## SnZrBr6 in C2/m, sheet, 1 layer
GLLB-SC results
computed band gap: 3.21 eV

## TaWRu6 in P4/mmm
HSE results
density of states within about 0.4 eV of the Fermi level: 0.808 states/eV per atom

## AlNiPtMg (110) in F-43m, No. 216, t_film = 17.0 Å
r²SCAN results
density of states within about 0.2 eV of the Fermi level: 0.501 states/eV per atom

## NiCoPd2Ge2 in P-4m2, No. 115
r²SCAN results
density: 9.785 g/cm³
mean distance to the nearest neighbour: 2.381 Å
mean distance from Ni to its 8 nearest neighbours: 2.440 Å
mean distance from Co to its 8 nearest neighbours: 2.440 Å

## Co2Ge (dicobalt germanide) in P4/nmm, No. 129
r²SCAN results
density of states within about 0.2 eV of the Fermi level: 0.700 states/eV per atom
spin polarisation near the Fermi level: -34.98 %
largest spin moment on one atom: 1.458 μB

## BaSe2O5 (barium pyroselenite) in C2/c, No. 15, neutral interstitial Cu, periodic cell with 32 atoms
vdW-DF-C09 results
computed gap between filled and empty levels: 0.626 eV

## Ti2Zr2Hf3N7 in C2/m, No. 12
rev-vdW-DF2 results
density of states within about 0.4 eV of the Fermi level: 0.396 states/eV per atom

## Y4BiTe3 in Cmmm
GGA-PBEsol results
density of states within about 0.4 eV of the Fermi level: 0.497 states/eV per atom
shear modulus (Hill average): 29.28 GPa
Young's modulus (Hill average): 76.59 GPa
highest zone-centre vibration of the computed cell: 174.6 cm⁻¹
Poisson's ratio (Hill average): 0.308
longitudinal speed of sound in a polycrystal: 3.920 km/s

## Pb2SrTe3 (11-20) in P-3m1, No. 164, t_film = 11.5 Å
HLE16 results
electron affinity: 3.84 eV

## TaMgCaN3 in P21/m, No. 11
PET-MAD-S 1.6 (machine-learned potential) results
volume: 11.7 Å³ per atom

## BaH4O2Br2 in C2/c, N substituting for O, 1 in 16
HSE results
computed widest gap near the Fermi level: 2.888 eV
computed gap between filled and empty levels: 2.888 eV
net spin moment of the cell: 1 μB

## Pd2PtZr in P4/mmm, No. 123
optB88-vdW results
remark: doubtful: the average over energy may be far from the value at the Fermi level itself, and can even change the other way
density of states within about 0.4 eV of the Fermi level: 0.509 states/eV per atom

## BiGaMg2O6 in R3, No. 146, neutral vacant Ga site, 40-atom supercell, referenced to the pure elements
r²SCAN results
formation energy: 10.02 eV

## RuBaO4F in C2/m, No. 12
r²SCAN results
computed widest gap near the Fermi level: 1.865 eV
computed gap between filled and empty levels: 0.000 eV

## Co8Ta (101) in I4/mmm, No. 139, t_film = 9.6 Å
r²SCAN results
work function: 4.49 eV

## ZrHf3S7Te in Pm, No. 6, neutral interstitial H, periodic cell with 24 atoms
LDA results
density of states within about 0.4 eV of the Fermi level: 0.241 states/eV per atom

## In3Pd12Hf in P4/mmm, No. 123, Ag dopant on a Pd site (site 2 of 5), 1 in every 24 substituted
r²SCAN results
lattice constant a: 4.010 Å
lattice constant c: 15.93 Å
mean distance from the doped site to its 12 nearest neighbours: 2.834 Å
change in volume per atom: 0.408 %

## Ga6N2As3Sb in Pmm2, No. 25
r²SCAN results
density: 5.750 g/cm³
mean distance to the nearest neighbour: 2.192 Å
lattice constant a: 3.763 Å
lattice constant b: 11.51 Å
lattice constant c: 5.286 Å
mean distance from N to its 4 nearest neighbours: 2.059 Å

## In2SeS in P3m1
r2SCAN+D3(BJ) results
lattice constant a: 3.948 Å
lattice constant c: 24.84 Å

## Al5Ir in I4/mcm, No. 140, neutral interstitial H, periodic cell with 24 atoms
BLYP results
density of states within about 0.4 eV of the Fermi level: 0.271 states/eV per atom

## InBPAs in Pmm2, No. 25, neutral In antisite on the P site, periodic cell with 32 atoms
HSE12s results
density of states within about 0.4 eV of the Fermi level: 0.068 states/eV per atom

## PdTe2 (palladium ditelluride) in P-3m1, No. 164, B dopant on a Te site, 1 in every 18 substituted
HSE results
density of states within about 0.4 eV of the Fermi level: 0.361 states/eV per atom

## Zn3Mg4O7 in Imm2, No. 44, N dopant on an O site (site 4 of 7), x_N = 7.14%
LDA results
net spin moment of the cell: 1 μB
largest spin moment on one atom: 0.422 μB

## SnSb2Te4 in R-3m, No. 166, Ag dopant on a Sb site, 1 in every 8 substituted
rVV10 results
lattice constant a: 4.401 Å
lattice constant c: 41.54 Å
mean distance from the doped site to its 6 nearest neighbours: 3.088 Å
change in volume per atom: -2.554 %